Simulation summary

1. Bi$_{2}$KRh$_{3}$ (space group P6/mmm): r2SCAN heat of formation -0.06 eV per atom
2. CrF$_{5}$Lu (space group P4/m): r2SCAN+U heat of formation -3.58 eV per atom
3. CoInCm2O6 (space group P21/c): r2SCAN heat of formation -2.53 eV per atom
4. Cl$_{8}$Fe$_{2}$Li$_{7}$O$_{2}$ (space group R$\bar{3}$m): r2SCAN+U+rVV10 heat of formation -1.87 eV per atom